{"compound": "tetragonal titanium(IV) fluoride", "space_group": "I4/mmm", "method": "r²SCAN + SOC", "valence spin splitting [meV]": 0.00, "valence spin splitting coefficient α [eV Å]": 0.00, "conduction spin splitting [meV]": 0.00, "conduction spin splitting coefficient α [eV Å]": 0.00}
{"compound": "tetragonal Ir₅RhLa₈", "space_group": "I4̄", "method": "DFT (r2SCAN)", "plasma frequency [eV]": 2.40, "rms Fermi velocity [×10⁵ m/s]": 2.79, "resistivity times mean free path [×10⁻¹⁶ Ω m²]": 27.3, "lowest plasma frequency [eV]": 2.29, "highest plasma frequency [eV]": 2.46, "resistivity times mean free path along best axis [×10⁻¹⁶ Ω m²]": 26.5}
{"compound": "monoclinic AgHf₄Si₄", "space_group": "C2/m", "method": "DFT (r2SCAN)", "colour CIELAB (L*)": 75, "colour CIELAB (a*)": 0.00, "colour CIELAB (b*)": 2, "colour CIELAB (C*)": 2}
{"compound": "monoclinic Y₄Te₂SeS₄", "space_group": "C2/m", "method": "r²SCAN+rVV10", "nearest neighbours (Y–S) [Å]": 2.69, "nearest neighbours (Te–Te) [Å]": 2.79, "nearest neighbours (Y–Se) [Å]": 2.95}
{"compound": "In5Ga5Sn", "space_group": "P-6m2", "method": "DFT (r2SCAN)", "resistivity times mean free path along worst axis [×10⁻¹⁶ Ω m²]": 11.6}
{"compound": "orthorhombic BaSCl", "space_group": "Immm", "method": "hybrid DFT (HSE06)", "calculated band gap [eV]": 3.4}
{"compound": "MgInBi2", "space_group": "P4/mmm", "method": "r²SCAN+rVV10", "volume [Å³ per atom]": 28}
{"compound": "triclinic C₁₃H₈BrI₂NO", "space_group": "P1̄", "method": "r²SCAN+rVV10 shifted to the HSE06 gap", "refractive index at long wavelengths": 2.00, "electronic permittivity": 4.01, "refractive index at 589 nm": 2.16, "birefringence at long wavelengths": 0.677, "birefringence at 589 nm": 0.918, "Abbe number": 5.8}
{"compound": "monoclinic SnCaRb₂Br₆", "space_group": "P2₁/c", "method": "r²SCAN+rVV10", "nearest neighbours (Ca–Br) [Å]": 2.86, "nearest neighbours (Sn–Br) [Å]": 2.94, "nearest neighbours (Rb–Br) [Å]": 3.40}
{"compound": "rhombohedral RaGeF₆", "space_group": "R3̄", "method": "DFT (r2SCAN)", "calculated least direct gap [eV]": 7.06, "calculated band gap with spin-orbit coupling [eV]": 7.06}
{"compound": "trigonal VSnInCl₆", "space_group": "P312", "method": "r²SCAN+U+rVV10", "sizes of spin moments (with spin-orbit coupling, V) [μB]": 1.81, "net spin moment (with spin-orbit coupling) [μB per formula unit]": 2.00}
{"compound": "orthorhombic Al₉Co₃Sc₂", "space_group": "Cmcm", "method": "DFT (r2SCAN)", "reflectance (450 nm) [%]": 53, "reflectance (550 nm) [%]": 52, "reflectance (633 nm) [%]": 52, "reflectance (650 nm) [%]": 52}